With G0W0 from HSE06 with spin-orbit coupling, we obtain for monoclinic BaRh<sub>2</sub>Si<sub>9</sub> (C2/c) (start: HSE06) a calculated energy gap of 0.4 eV.
With r2SCAN meta-GGA, we obtain for Ag2MgSiSeS3 (Cm) a calculated energy gap of 1.7 eV.
With HSE06 hybrid DFT, we obtain for Ag2MgSiSe4 (I-4) a calculated energy gap of 2.2 eV.
With r2SCAN+rVV10, we obtain for trigonal LiSb<sub>4</sub>Te<sub>7</sub> (P-3m1) a calculated energy gap of 0.0 eV.